Q: What does ωB97X-V give for the product complex of the gas-phase ligand exchange WO(CH3)3Cl + Al(CH3)3 → WO(CH3)4 + Al(CH3)2Cl (singlet)?
A: The tungsten–chlorine distance for the bond that the reaction cleaves is 2.73 Å, the bond order (Mayer) of the W–Cl bond broken on going from reactants to products is 0.40, the aluminum–carbon distance for the bond that the reaction cleaves is 4.66 Å, the bond order (Mayer) of the Al–C bond broken on going from reactants to products is 0.00, the tungsten–carbon distance for the bond that the reaction forms is 2.16 Å and the Mayer bond index of the W-C bond that the reaction creates is 1.04.

Task: estimate the ωB97X-D3(BJ) result for the ligand-exchange pathway from WH2Cl3 + BH3 to WH3Cl2 + BH2Cl in the gas phase (remark: a structure keeps a stray imaginary mode).
Answer: first reactant's reacting W–Cl bond length 2.26 Å, W–Cl Mayer bond order in the first reactant (reacting bond) 1.14 and Hirshfeld charge q_W in reactant 1 0.44 e

Task: estimate the ωB97X-D3(BJ) result for the gas-phase ligand exchange W(CH3)Cl4 + Al(CH3)3 → W(CH3)2Cl3 + Al(CH3)2Cl.
Answer: first reactant's reacting W–Cl bond length 2.24 Å, W–Cl Mayer bond order in the first reactant (reacting bond) 1.20, Hirshfeld charge q_W in reactant 1 0.53 e, Al–C bond length (reacting bond, second reactant) 1.96 Å, Mayer bond order of the second reactant's reacting aluminum–carbon bond 1.05 and Hirshfeld (stockholder) charge of aluminum in the second reactant 0.59 e